Computed values

adjacent Nb_W–F_S complex in free-standing monolayer 2H-WS2 by r2SCAN+rVV10 (remark: not checked against measurements) => binding energy (positive if they attract) (between neutral defects) 1.83 eV
Ti_Mo+V_Te defect complex in free-standing 2H-MoTe2 single layer by r2SCAN+rVV10 (remark: not checked against measurements) => binding energy (positive if they attract) (between neutral defects) 0.46 eV